Simulation summary

Q: What does GGA-PBEsol give for Li8SeO3 in Pm-3m (remark: doubtful: the cell and its end members may not have kept one structure)?
A: The energy of mixing from Li2O and Li2Se in the Fm-3m structure is 170.2 meV/atom.